- amorphous oxide of In and Ga in the atomic ratio 1:2, O atom (bonded to 1 In and 2 Ga; 2.99 Å from the defect) at interstitial H (charge -1; as H on metal; nearest metals Ga at 1.5 Å, Ga at 2.8 Å, Ga at 3.0 Å, Ga at 3.3 Å and In at 3.4 Å): r2SCAN (remark: such values missed their lab check; a learned potential made the glass; usually not the lowest form at this charge) ¹⁷O QCC (C_Q) 5.68 MHz, electric field gradient asymmetry parameter 0.28
- amorphous oxide of Ga and Zn in the atomic ratio 1:1, O atom (bonded to 2 Ga and 1 Zn; to 2 Ga and 2 Zn without the defect; 2.70 Å from the defect) at an O vacancy (charge +2; the missing O was bonded to 2 Ga and 1 Zn; nearest metals Ga at 2.0 Å, Ga at 2.4 Å, Zn at 2.7 Å, Ga at 3.5 Å and Ga at 3.7 Å): HSE06 on r2SCAN geometries (remark: such values missed their lab check; a learned potential made the glass) ¹⁷O QCC (C_Q) 5.23 MHz
- non-crystalline Ga2O3, O atom (bonded to 3 Ga at 1.84 to 2.01 Å), defect-free, melt-quenched sample 5: HSE06 on r2SCAN geometries (remark: such values missed their lab check; a learned potential made the glass) ¹⁷O QCC (C_Q) 6.22 MHz
- amorphous oxide of Ga and Zn in the atomic ratio 2:1, O atom (bonded to 2 Ga and 1 Zn at 1.84 to 1.96 Å) (the higher in coupling of 2 such), defect-free, melt-quenched sample 8: r2SCAN (remark: such values missed their lab check; a learned potential made the glass) ¹⁷O QCC (C_Q) 5.58 MHz, electric field gradient asymmetry parameter 0.25
- amorphous 2:3:1 indium-gallium-zinc oxide, O atom (neighbours Zn at 1.95 Å (which has 5 O), In at 2.10 Å (6 O), In at 2.22 Å (5 O), In at 2.35 Å (6 O); 2.48 Å from the defect) at interstitial H (charge -1; as H on metal; nearest metals In at 1.9 Å, In at 2.0 Å, Ga at 3.0 Å, Ga at 3.2 Å and In at 3.4 Å): LAK on r2SCAN geometries (remark: such values missed their lab check; a learned potential made the glass; the structure isn't a minimum in HSE06; usually not the lowest form at this charge) ¹⁷O QCC (C_Q) -1.35 MHz, electric field gradient asymmetry parameter 0.30
- amorphous oxide of In and Ga in the atomic ratio 1:1, O atom (bonded to 3 In and 1 Ga at 1.85 to 2.42 Å), defect-free, melt-quenched sample 5: r2SCAN (remark: such values missed their lab check; a learned potential made the glass) ¹⁷O QCC (C_Q) -2.18 MHz, electric field gradient asymmetry parameter 0.75
- amorphous oxide of In and Zn in the atomic ratio 1:2, O atom (bonded to 2 In and 2 Zn at 1.97 to 2.25 Å) (the higher in coupling of 2 such), defect-free, melt-quenched sample 4: HSE06 on r2SCAN geometries (remark: such values missed their lab check; a learned potential made the glass) ¹⁷O QCC (C_Q) -3.36 MHz
- amorphous In-Ga-Zn oxide (In:Ga:Zn = 10:1:1), O atom (bonded to 3 In; 3.63 Å from the defect) at an O vacancy with one H 2.1 Å away (charge -1; as H on metal; the missing O was bonded to 3 In and 1 Zn; the metals nearest to the vacant site are In at 1.6 Å, In at 1.8 Å, Zn at 2.4 Å, In at 2.8 Å and In at 3.5 Å): HSE06 on r2SCAN geometries (remark: such values missed their lab check; a learned potential made the glass; it may ionize in a larger cell; metals trap two of the electrons, and in HSE06 such forms are almost never as stable as charge +1) ¹⁷O QCC (C_Q) -5.09 MHz
- amorphous oxide of In and Ga in the atomic ratio 2:1, O atom (bonded to 1 In and 2 Ga; 1.99 Å from the defect) at interstitial H (charge +1; as a hydroxyl; nearest metals In at 2.6 Å, In at 2.8 Å, In at 2.8 Å, Ga at 3.3 Å and In at 3.6 Å): LAK on r2SCAN geometries (remark: such values missed their lab check; a learned potential made the glass) ¹⁷O QCC (C_Q) 2.57 MHz
- amorphous In-Ga-Zn oxide (In:Ga:Zn = 1:1:2), O atom (bonded to 2 In and 1 Zn; to 3 In and 1 Zn without the defect; 2.65 Å from the defect) at two interstitial H from a split H2 (charge 0; as one H on metal and a hydroxyl; the metals nearest to either H are Zn at 1.6 Å, Zn at 2.5 Å, In at 2.6 Å, In at 2.6 Å and In at 2.8 Å): LAK on r2SCAN geometries (remark: such values missed their lab check; a learned potential made the glass) ¹⁷O QCC (C_Q) 3.86 MHz
- amorphous 2:1:2 indium-gallium-zinc oxide, O atom (bonded to 2 In and 1 Zn; 3.06 Å from the defect) at interstitial H (charge +1; as a hydroxyl; nearest metals Zn at 2.4 Å, In at 2.7 Å, In at 2.7 Å, In at 2.8 Å and Zn at 2.9 Å): r2SCAN (remark: such values missed their lab check; a learned potential made the glass) ¹⁷O QCC (C_Q) 3.57 MHz, electric field gradient asymmetry parameter 0.34
- amorphous oxide of In and Zn in the atomic ratio 1:1, O atom (bonded to 1 In and 2 Zn; 2.53 Å from the defect) at an O vacancy with one H 2.0 Å away (charge -1; as H on metal; the missing O was bonded to 1 In and 3 Zn; the metals nearest to the vacant site are In at 1.6 Å, Zn at 1.9 Å, Zn at 2.1 Å, Zn at 2.6 Å and Zn at 3.3 Å): r2SCAN (remark: such values missed their lab check; a learned potential made the glass; it may ionize in a larger cell; metals trap two of the electrons, and in HSE06 such forms are almost never as stable as charge +1; the sign means little, as η is near 1) ¹⁷O QCC (C_Q) 4.64 MHz, electric field gradient asymmetry parameter 0.94